Calculations on the gas-phase reaction Ir(EtCp)(chd) + H2 → IrH(chd) + EtCpH (chd: 1,3-cyclohexadiene) with PBE0-D3(BJ) (remark: not checked against measurements; the saddle lies below the separated products; oxidative addition wasn't searched) yield a H<sub>TS</sub> − ΣH(separated reactants) at 298 K, one step of 148.2 kJ mol⁻¹ and a ΔS^‡ of the elementary step at 298 K and 1 bar, vs. separated reactants of -112 J/(mol K). With ωB97M-V//PBE0-D3(BJ), we obtain for the gas-phase reaction HfCp(NMe2)3 + H2O → Hf(NMe2)3(OH) + CpH (remark: not checked against measurements; the barrier from the reactants' complex may be much higher) a H<sub>TS</sub> − ΣH(separated reactants) at 298 K, one step of 71.7 kJ mol⁻¹, a ΔG‡ (298 K, 1 bar), one step, relative to separated reactants of 117 kJ mol⁻¹, a ΔG‡ (500 K, 1 bar), one step, relative to separated reactants of 149 kJ mol⁻¹ and a ΔG‡ (700 K, 1 bar), one step, relative to separated reactants of 180 kJ mol⁻¹. With r²SCAN-D4//PBE0-D3(BJ), we obtain for the gas-phase reaction Pt(MeCp)Me3 + NH3 → Pt(MeCp)Me2(NH2) + CH4 (remark: not checked against measurements; the barrier from the reactants' complex may be much higher) a H<sub>TS</sub> − ΣH(separated reactants) at 298 K, one step of 168.6 kJ mol⁻¹. With ωB97M(2)//PBE0-D3(BJ), we obtain for the gas-phase reaction RuCpEt(CO)2 + H2O → RuCp(OH)(CO)2 + C2H6 (remark: not checked against measurements; the barrier from the reactants' complex may be much higher) a H<sub>TS</sub> − ΣH(separated reactants) at 298 K, one step of 221.3 kJ mol⁻¹. Calculations on the gas-phase reaction AsH2(tBu) + HF → AsH2F + isobutane with ωB97M-V//PBE0-D3(BJ) (remark: not checked against measurements; the barrier from the reactants' complex may be much higher) yield a H<sub>TS</sub> − ΣH(separated reactants) at 298 K, one step of 225.7 kJ mol⁻¹, a ΔG‡ (298 K, 1 bar), one step, relative to separated reactants of 266 kJ mol⁻¹, a ΔG‡ (500 K, 1 bar), one step, relative to separated reactants of 295 kJ mol⁻¹ and a ΔG‡ (700 K, 1 bar), one step, relative to separated reactants of 323 kJ mol⁻¹. Calculations on the gas-phase abstraction pathway from RhCl3 + H to RhCl2 + HCl with PW6B95-D3(BJ)//ωB97X-D3(BJ) (remark: the same calculation in ωB97M-V missed its lab check on activation energies; a ground state's spin is unsure) yield a ΔH‡(298 K) from separated reactants on the quartet surface of -166.2 kJ mol⁻¹. With CCSD(T)//ωB97M-V, we obtain for the gas-phase reaction Ca(OiPr)2 → CaH(OiPr) + Me2CO (remark: not checked against measurements; the saddle lies below the separated products) an enthalpy of activation, ΔH‡, at T = 298 K for one step of 128.7 kJ mol⁻¹. With CCSD(T)//PBE0-D3(BJ), we obtain for the gas-phase reaction AlMe2(OiPr) + NH3 → AlMe2(NH2) + iPrOH (remark: not checked against measurements; the saddle lies below the separated products; the reactants first form a complex; the barrier from the reactants' complex may be much higher) a H<sub>TS</sub> − ΣH(separated reactants) at 298 K, one step of -24.5 kJ mol⁻¹. Calculations on the gas-phase reaction TeH(iPr) → TeH2 + propene with r²SCAN-D4//PBE0-D3(BJ) (remark: not checked against measurements) yield an enthalpy of activation, ΔH‡, at T = 298 K for one step of 170.6 kJ mol⁻¹. Calculations on the gas-phase reaction SiCl3OCH3 → SiHCl3 + HCHO with optB88-vdW//PBE0-D3(BJ) (remark: the same calculation in ωB97M-V missed its lab check on main-group barriers) yield a ΔH‡ at 298 K for one step of 312.5 kJ mol⁻¹. Calculations on the gas-phase formation of MoO<sub>2</sub>(SiH<sub>3</sub>)Br and HBr from MoO<sub>2</sub>Br<sub>2</sub> and SiH<sub>4</sub> by silylation with ωB97M-V//ωB97X-D3(BJ) (remark: not checked against measurements) yield an enthalpy barrier at 298 K with respect to the free reactants on the singlet potential energy surface of 163.8 kJ mol⁻¹. With ωB97M-V//PBE0-D3(BJ), we obtain for the gas-phase reaction TiCp(OMe)3 → TiCpH(OMe)2 + HCHO (remark: not checked against measurements) an enthalpy of activation, ΔH‡, at T = 298 K for one step of 225.0 kJ mol⁻¹, a ΔG‡ (298 K, 1 bar), one step of 232 kJ mol⁻¹, a ΔG‡ (500 K, 1 bar), one step of 234 kJ mol⁻¹ and a ΔG‡ (700 K, 1 bar), one step of 236 kJ mol⁻¹. With CCSD(T)//PBE0-D3(BJ), we obtain for the gas-phase reaction GaH2Et → GaH + C2H6 (remark: not checked against measurements) an enthalpy of activation, ΔH‡, at T = 298 K for one step of 221.4 kJ mol⁻¹. With CCSD(T)//ωB97X-D3(BJ), we obtain for the gas-phase proton-transfer reaction SiH<sub>4</sub> + HCl → SiH<sub>3</sub>Cl + H<sub>2</sub> (remark: the same calculation in ωB97M-V missed its lab check on activation energies) an enthalpy barrier at 298 K with respect to the free reactants on the singlet potential energy surface of 164.8 kJ mol⁻¹. With CCSD(T)//ωB97X-D3(BJ), we obtain for the gas-phase proton-transfer reaction SiH<sub>4</sub> + HI → SiH<sub>3</sub>I + H<sub>2</sub> (remark: the same calculation in ωB97M-V missed its lab check on activation energies; its basis overbinds saddles with such heavy atoms, so the barrier is probably too low) an enthalpy barrier at 298 K with respect to the free reactants on the singlet potential energy surface of 164.7 kJ mol⁻¹. Calculations on the gas-phase reaction Al(CH3CH(CH2)CH3)2Cl → AlH(CH3CH(CH2)CH3)Cl + CH3C(CH2)CH3 with ωB97M(2)//PBE0-D3(BJ) (remark: the same calculation in ωB97M-V missed its lab check on main-group barriers) yield a ΔH‡ at 298 K for one step of 115.9 kJ mol⁻¹. With CCSD(T)//PBE0-D3(BJ), we obtain for the gas-phase reaction W(NtBu)2H(NMe2) → W(NtBu)2 + HNMe2 (remark: not checked against measurements; the saddle lies below the separated products) an enthalpy of activation, ΔH‡, at T = 298 K for one step of 209.3 kJ mol⁻¹. With r²SCAN-D4//ωB97X-D3(BJ), we obtain for Ti(N(CH<sub>3</sub>)<sub>2</sub>)4 + Si<sub>2</sub>H<sub>6</sub> → Ti(N(CH<sub>3</sub>)<sub>2</sub>)3(SiH<sub>3</sub>) + SiH<sub>3</sub>N(CH<sub>3</sub>)<sub>2</sub> (silylation, gas phase) (remark: not checked against measurements; part of the path wasn't followed, so the barrier may be higher) an enthalpy barrier at 298 K with respect to the free reactants on the singlet potential energy surface of 81.4 kJ mol⁻¹. Calculations on the gas-phase reaction InMe2(tBu) → InHMe2 + Me2C=CH2 with ωB97M-V//PBE0-D3(BJ) (remark: not checked against measurements) yield an enthalpy of activation, ΔH‡, at T = 298 K for one step of 154.6 kJ mol⁻¹, a ΔG‡ (298 K, 1 bar), one step of 164 kJ mol⁻¹, a ΔG‡ (500 K, 1 bar), one step of 169 kJ mol⁻¹ and a ΔG‡ (700 K, 1 bar), one step of 173 kJ mol⁻¹. Calculations on the gas-phase reaction Zn(OtBu)2 → Zn(OH)(OtBu) + Me2C=CH2 with PBE0-D3(BJ) (remark: not checked against measurements) yield an enthalpy of activation, ΔH‡, at T = 298 K for one step of 241.0 kJ mol⁻¹ and an entropy of activation at 298 K and 1 bar (one step) of 18 J/(mol K). Calculations on the abstraction reaction SiH<sub>3</sub>N(CH<sub>3</sub>)<sub>2</sub> + CH<sub>3</sub> → SiH<sub>2</sub>N(CH<sub>3</sub>)<sub>2</sub> + CH<sub>4</sub> in the gas phase with ωB97M-V//ωB97X-D3(BJ) (remark: this method missed its lab check on activation energies) yield an enthalpy barrier at 298 K with respect to the free reactants on the doublet potential energy surface of 31.5 kJ mol⁻¹. With ωB97M-V//ωB97X-D3(BJ), we obtain for the gas-phase reaction WCl5 + SiF(OSiH3)3 → WCl4F + SiCl(OSiH3)3 (second reactant: a molecular model of a fluoride; surface modeled: silica) (remark: not checked against measurements; strong spin-orbit coupling is left out) an enthalpy barrier at 298 K with respect to the free reactants on the doublet potential energy surface of 62.9 kJ mol⁻¹. With CCSD(T)//PBE0-D3(BJ), we obtain for the gas-phase reaction TeH(OtBu) → TeH(OH) + Me2C=CH2 (remark: not checked against measurements) an enthalpy of activation, ΔH‡, at T = 298 K for one step of 227.2 kJ mol⁻¹. With ωB97M-V//ωB97X-D3(BJ), we obtain for the gas-phase reaction HfCl4 + Si(NH2)3 → HfCl3 + SiCl(NH2)3 (second reactant: a molecular model of a K centre, which is a threefold Si with an unpaired electron; surface modeled: silicon nitride) (remark: not checked against measurements; the saddle lies below the separated products; another of the model's groups binds in the highest saddle, which may lie too low; strong spin-orbit coupling is left out) an enthalpy barrier at 298 K with respect to the free reactants on the doublet potential energy surface of -74.9 kJ mol⁻¹.